Crystal	System	Functional	Remark	Result
tetragonal (P42/nmc) ZrO2 with Pb on 6.25% of the cation sites and compensating vacancies on 3.12% of the O sites	stress-free, one quasi-random Zr30Pb2O62 cell	DFT-r2SCAN	the same calculation in r2SCAN+rVV10 missed its lab check; the tetragonal cell is distorted, and is tetragonal only on average	mean static dielectric constant at fixed strain 37.5; lowest principal clamped static permittivity ε^S 32.9; intermediate principal clamped static permittivity ε^S 33.5; largest principal static relative permittivity ε^S 46.1
SrTiO3 (perovskite, 8 f.u. cell, 1 La in place of Sr, 1 Sc in place of Ti)	one quasi-random cell, stress-free, space group R3, pseudocubic axes a ≤ b ≤ c	DFT (LDA)	the same calculation in r2SCAN+rVV10 missed its lab check; the cell is polar, so this may be a frozen ferroelectric's response; its symmetry isn't settled; omits the quantum motion that keeps real SrTiO3 non-polar	frequency of the a-polarised soft phonon 132 cm⁻¹; soft phonon frequency for polarization along b 132 cm⁻¹; soft TO mode frequency for E ∥ c 132 cm⁻¹; fraction of the a-axis ionic permittivity due to the soft mode 0.30; soft-mode fraction of the ionic dielectric constant along b 0.30; soft-mode dielectric strength normalised to the sum over all polar phonons (E ∥ c) 0.30
amorphous In-Ga-Zn oxide (In:Ga:Zn = 10:1:1)	O atom (bonded to 3 In; 3.14 Å from the defect) at an O vacancy (charge +2; the missing O was bonded to 3 In and 1 Zn; nearest metals Zn at 2.3 Å, In at 2.3 Å, In at 2.4 Å, In at 2.7 Å and Zn at 3.1 Å)	DFT-r2SCAN	not checked against measurements; a learned potential made the glass; without the cell's charged background, about 0.2 eV higher per unit of positive charge; with the core hole its sign may differ	initial-state chemical shift of the O 1s binding energy from its mean in the defect-free film 0.26 eV; initial-state chemical shift of the O 1s XPS binding energy from the same atom's defect-free value 0.24 eV
coherently strained Hf on Mo(100)	1-ML overlayer	r²SCAN+rVV10	the slab's magnetism may be an artefact	E_vac − EF 3.95 eV; nearest-neighbour distance between first-layer atoms and substrate Mo atoms 2.79 Å; Bader charge per atom in the first layer 0.70 e; size of the outermost atomic layer's Hirshfeld spin moment, per atom 0.17 μB; d-band center (εd) of the topmost layer relative to EF 1.49 eV